{"formula": "orthorhombic Pca2_1 HfO₂ with Y and Sc on 6.25% and 6.25% of the cation sites and compensating V_O on 3.12% of the O sites", "case": "fully relaxed, single Hf₂₈Y₂Sc₂O₆₂ SQS", "xc": "r²SCAN+rVV10", "effective coordination number of O": 3.4, "average bond length of O [Å]": 2.130}
{"formula": "polar orthorhombic (Pca21) ZrO₂ with Sc on 6.25% of the cation sites and Mo on 3.12% of the cation sites", "case": "fully relaxed, single Zr₂₉Sc₂MoO₆₄ SQS", "xc": "r²SCAN+rVV10", "effective coordination number of O": 3.3, "average bond length of O [Å]": 2.131}
{"formula": "Ba-doped monoclinic Hf₀.₅Zr₀.₅O₂ (P21/c) with Ba on 3.12% of cation sites and charge-compensating vacancies on 1.56% of O sites", "case": "Zr₁₆Hf₁₅BaO₆₃ SQS supercell, one configuration, matched to the polar phase's (111) plane at +2% biaxial strain, own lowest-energy orientation", "xc": "r²SCAN+rVV10", "effective coordination number of O": 3.3, "average bond length of O [Å]": 2.129}
{"formula": "antipolar orthorhombic (Pbca) ZrO₂ co-doped with 6.25 cat.% Sc and 6.25 cat.% Nb", "case": "fully relaxed, single Zr₂₈Sc₂Nb₂O₆₄ SQS", "xc": "r²SCAN+rVV10", "effective coordination number of O": 3.4, "average bond length of O [Å]": 2.138}
{"formula": "polar orthorhombic Hf₀.₅Zr₀.₅O₂ with Si substituting for 6.25% of the cations", "case": "(111) film, -1% biaxial strain, one Hf₁₅Zr₁₅Si₂O₆₄ SQS", "xc": "r²SCAN+rVV10", "effective coordination number of O": 3.1, "average bond length of O [Å]": 2.081}
{"formula": "rock salt AlN with Be on 8.33% of the cation sites and O on 8.33% of the anion sites", "case": "stress-free, one quasi-random Al44Be4N44O4 cell", "xc": "r²SCAN+rVV10", "effective coordination number of O": 4.6, "average bond length of O [Å]": 1.983}
{"formula": "(Zn, O)-codoped zb-GaN (Zn on 4.17% of cation sites, O on 4.17% of anion sites)", "case": "fully relaxed, single Ga₄₆Zn₂N₄₆O₂ SQS", "xc": "r²SCAN+rVV10", "effective coordination number of O": 3.8, "average bond length of O [Å]": 1.996}
{"formula": "vacancy-compensated La-doped Pca2₁ Hf₀.₅Zr₀.₅O₂, La on 6.25% of cation sites and vacancies on 1.56% of O sites", "case": "(111) film, -2% biaxial strain, one Hf₁₅Zr₁₅La₂O₆₃ SQS", "xc": "r²SCAN+rVV10", "effective coordination number of O": 3.3, "average bond length of O [Å]": 2.127}
{"formula": "Te-doped antipolar orthorhombic Pbca Hf₀.₅Zr₀.₅O₂ with 6.25% of the cation sites occupied by Te", "case": "fully relaxed, single Hf₁₅Zr₁₅Te₂O₆₄ SQS", "xc": "r²SCAN+rVV10", "effective coordination number of O": 3.4, "average bond length of O [Å]": 2.140}
{"formula": "Be-doped monoclinic Hf₀.₅Zr₀.₅O₂ (P21/c) with Be on 3.12% of cation sites and charge-compensating vacancies on 1.56% of O sites", "case": "Zr₁₆Hf₁₅BeO₆₃ SQS supercell, one configuration, matched to the polar phase's (111) plane at -2% biaxial strain, own lowest-energy orientation", "xc": "r²SCAN+rVV10", "remark": "the monoclinic phase is strongly distorted", "effective coordination number of O": 3.1, "average bond length of O [Å]": 2.095}
{"formula": "tetragonal (P42/nmc) ZrO2 with Al on 6.25% of the cation sites, Ga on 6.25% of the cation sites and compensating vacancies on 3.12% of the O sites", "case": "stress-free, one quasi-random Zr28Al2Ga2O62 cell", "xc": "r²SCAN+rVV10", "remark": "the tetragonal cell is distorted, and is tetragonal only on average", "effective coordination number of O": 3.2, "average bond length of O [Å]": 2.103}
{"formula": "P42/nmc tetragonal Hf₀.₅Zr₀.₅O₂, Y on 6.25% of cation sites, compensating O vacancies on 1.56% of O sites", "case": "Hf₁₅Zr₁₅Y₂O₆₃ SQS supercell, one configuration, matched to the polar phase's (111) plane at 0% biaxial strain, own lowest-energy orientation", "xc": "r²SCAN+rVV10", "effective coordination number of O": 3.4, "average bond length of O [Å]": 2.156}
{"formula": "vacancy-compensated Gd-doped Pca2₁ Hf₀.₅Zr₀.₅O₂, Gd on 6.25% of cation sites and vacancies on 1.56% of O sites", "case": "(111) film, 0% biaxial strain, one Hf₁₅Zr₁₅Gd₂O₆₃ SQS", "xc": "r²SCAN+rVV10", "effective coordination number of O": 3.4, "average bond length of O [Å]": 2.141}
{"formula": "polar orthorhombic Hf₀.₅Zr₀.₅O₂ with Ti substituting for 6.25% of the cations", "case": "Hf₁₅Zr₁₅Ti₂O₆₄ SQS supercell, one configuration, matched to the polar phase's (111) plane at +3% biaxial strain, own lowest-energy orientation", "xc": "r²SCAN+rVV10", "effective coordination number of O": 3.2, "average bond length of O [Å]": 2.124}
{"formula": "wurtzite-structure Al₀.₇₅Sc₀.₂₅N with 6.25% anion-site occupancy by oxygen and 2.08% charge-compensating metal-site vacancies", "case": "(0001) film, -3% biaxial strain, one Al₃₅Sc₁₂N₄₅O₃ SQS", "xc": "r²SCAN+rVV10", "effective coordination number of O": 2.8, "average bond length of O [Å]": 1.860}
{"formula": "tetragonal ZrO₂:Ba,Nb (P42/nmc, 3.12% Ba and 6.25% Nb relative to all cations)", "case": "fully relaxed, single Zr₂₉Nb₂BaO₆₄ SQS", "xc": "r²SCAN+rVV10", "remark": "the tetragonal cell is distorted, and is tetragonal only on average", "effective coordination number of O": 3.1, "average bond length of O [Å]": 2.137}
{"formula": "antipolar HfO₂ (orthorhombic, Pbca, No. 61) with cation-site occupancies of 12.5% Al and 6.25% Ti and a compensating O-site vacancy fraction of 3.12%", "case": "fully relaxed, single Hf₂₆Al₄Ti₂O₆₂ SQS", "xc": "r²SCAN+rVV10", "effective coordination number of O": 3.3, "average bond length of O [Å]": 2.084}
{"formula": "Gd/Nb co-substituted ZrO₂ (monoclinic, P21/c) with cation fractions of 6.25% and 6.25%, respectively", "case": "fully relaxed, single Zr₂₈Gd₂Nb₂O₆₄ SQS", "xc": "r²SCAN+rVV10", "effective coordination number of O": 3.4, "average bond length of O [Å]": 2.141}
{"formula": "P42/nmc tetragonal Hf₀.₅Zr₀.₅O₂, Al on 6.25% of cation sites, compensating O vacancies on 1.56% of O sites", "case": "Hf₁₅Zr₁₅Al₂O₆₃ SQS supercell, one configuration, matched to the polar phase's (111) plane at 0% biaxial strain, own lowest-energy orientation", "xc": "r²SCAN+rVV10", "remark": "the tetragonal cell is distorted, and is tetragonal only on average", "effective coordination number of O": 3.1, "average bond length of O [Å]": 2.109}
{"formula": "Lu-doped monoclinic Hf₀.₅Zr₀.₅O₂ (P21/c) with Lu on 6.25% of cation sites and charge-compensating vacancies on 1.56% of O sites", "case": "Hf₁₅Zr₁₅Lu₂O₆₃ SQS supercell, one configuration, matched to the polar phase's (001) plane at +2% biaxial strain, own lowest-energy orientation", "xc": "r²SCAN+rVV10", "effective coordination number of O": 3.4, "average bond length of O [Å]": 2.136}
{"formula": "tetragonal Hf₀.₅Zr₀.₅O₂:Ge (P42/nmc, Ge at 18.8% of cations)", "case": "fully relaxed, single Hf₁₃Zr₁₃Ge₆O₆₄ SQS", "xc": "r²SCAN+rVV10", "remark": "the tetragonal cell is distorted, and is tetragonal only on average", "effective coordination number of O": 2.7, "average bond length of O [Å]": 2.040}
{"formula": "tetragonal P42/nmc Hf₀.₅Zr₀.₅O₂ with Al substituting 12.5% of the cation sites and F substituting 6.25% of the anion sites", "case": "fully relaxed, single Hf₁₄Zr₁₄Al₄O₆₀F₄ SQS", "xc": "r²SCAN+rVV10", "remark": "the tetragonal cell is distorted, and is tetragonal only on average", "effective coordination number of O": 3.1, "average bond length of O [Å]": 2.087, "effective coordination number of F": 1.8, "average bond length of F [Å]": 1.987}
{"formula": "tetragonal Hf₀.₅Zr₀.₅O₂:Ce (P42/nmc, Ce at 25% of cations)", "case": "fully relaxed, single Hf₁₂Zr₁₂Ce₈O₆₄ SQS", "xc": "r²SCAN+rVV10", "effective coordination number of O": 3.4, "average bond length of O [Å]": 2.184}
{"formula": "polar orthorhombic (Pca21) ZrO₂ with Y on 6.25% of the cation sites and Ta on 6.25% of the cation sites", "case": "Zr₂₈Y₂Ta₂O₆₄ SQS supercell, one configuration, matched to the polar phase's (001) plane at 0% biaxial strain, own lowest-energy orientation", "xc": "r²SCAN+rVV10", "effective coordination number of O": 3.4, "average bond length of O [Å]": 2.141}